Task: estimate the LAK on r2SCAN geometries result for an H atom (neighbours In at 1.82 Å (which has 5 O), In at 2.04 Å (5 O); nearest O at 2.37 and 2.43 Å) at interstitial H (charge -1; as H on metal; nearest metals In at 1.8 Å, In at 2.0 Å, In at 2.9 Å, In at 2.9 Å and In at 3.0 Å) in In-Zn-O in the amorphous phase (In:Zn at. ratio 1:1) (remark: such values missed their lab check, which had only other elements; a learned potential made the glass; usually not the lowest form at this charge).
Answer: ²H C_Q 0.044 MHz and quadrupolar asymmetry 0.64